We ran PBE+D3(BJ) on Al₄P₂BiSb in Pmm2, No. 25 (-2.4% uniaxial strain along [010]) and found that its cell volume per atom is 24.9 Å³/atom.

We ran PBE+U on Sr2MnCu2O5 in Cmmm and found that its cell volume per atom is 14.2 Å³/atom.

We ran PET-OMAD-S (machine-learned potential) on GaAl2BN4 in P3m1 and found that its cell volume per atom is 9.6 Å³/atom.

We ran SevenNet-l3i5 (machine-learned potential) on ordered Cd₀.₆Zn₀.₄S in I4/mmm, No. 139 (on the lattice of Mg3Zn2S5) and found that its min. optical phonon freq. at Γ (imag. as negative) is -40.77 cm⁻¹.

When a two-dimensional crystal of AuI is calculated with DFT-PBE (remark: doubtful), the ⟨d_NN⟩ is 2.651 Å, the cell length a is 5.989 Å, the b lattice parameter is 6.791 Å and the average distance from the I site to its 2 nearest neighbors is 2.651 Å.

We ran PW91 on PtRuBe₂ in P4/mmm, No. 123 (at 8 GPa) and found that its average DOS within approximately ±0.2 eV of the Fermi level is 0.591 states/eV per atom and its ⟨v_F⟩ is 4.980 10⁵ m/s.

When WV₂P₃ in P6̄2c, No. 190 is calculated with DFT-PBEsol, the cell volume per atom is 13.4 Å³/atom.

When rock-salt AgCl in Fm-3m (+1.5% uniaxial strain along [110], other dimensions held) is calculated with PBEsol+D3, the strain-induced change in total energy is 0.873 meV per atom and the uniaxial stress σ (positive in tension) is 1.141 GPa.